| Formula | Symmetry | Method | Cell volume per atom [Å³ per atom] |
|---|---|---|---|
| monoclinic ordered Cu₂ZnSi₀.₅Ge₀.₅Se₃Te | Pm, No. 6 | PBEsol | 22.4 |